{"compound": "amorphous InGaO_x (In/Ga = 1/1)", "system": "O atom (bonded to 2 In and 1 Ga; 3.18 Å from the defect) at an O vacancy (charge +2; the missing O was bonded to 1 In and 2 Ga; nearest metals Ga at 1.8 Å, Ga at 2.3 Å, In at 2.5 Å, In at 3.1 Å and In at 3.4 Å)", "method": "HSE06 on r2SCAN geometries", "remark": "such values missed their lab check; a learned potential made the glass; the sign means little, as η is near 1", "¹⁷O C_Q [MHz]": -4.73}
{"compound": "amorphous InZnO_x (In/Zn = 1/2)", "system": "O atom (bonded to 2 In and 2 Zn; 2.48 Å from the defect) at interstitial H (charge -1; as a hydroxyl; nearest metals Zn at 2.2 Å, In at 2.5 Å, Zn at 2.5 Å, Zn at 2.6 Å and Zn at 2.7 Å)", "method": "LAK on r2SCAN geometries", "remark": "such values missed their lab check; a learned potential made the glass; it may ionize in a larger cell; metals trap two of the electrons, and in HSE06 such forms are almost never as stable as charge +1; includes a lasting rearrangement of the glass", "¹⁷O C_Q [MHz]": 2.87}